Q: What does GGA-PBEsol give for substitutional ruthenium on the rhodium site in Rh2Pd (No. 139) (1/18 substitution)?
A: The substitution energy E_sub is 0.00 eV.

Task: estimate the HSE result for CsKAgSb(110) surface (No. 40) (5.1 Å thick film).
Answer: electron affinity 1.76 eV

Task: estimate the DFT-LDA result for an atomically thin sheet of Pb8S4Te3Se (remark: doubtful: it includes the strain energy of another functional's geometry).
Answer: ΔEf -0.29 eV atom⁻¹

Task: estimate the rev-vdW-DF2 result for Se8Te3O (No. 5) (remark: doubtful).
Answer: photon energy at which the absorption coefficient reaches 10 μm⁻¹ 1.044 eV